Computed values

Zr₃PtNiMnAl₃ (P6̄, hexagonal) was studied in MACE-MPA-0 (machine-learned potential), where its volume equals 16.7 Å³ per atom. Within MACE-MPA-0+D3(BJ) (machine-learned potential), COS (R3m) (at 4 GPa) is found to have a volume of 18.1 Å³ per atom.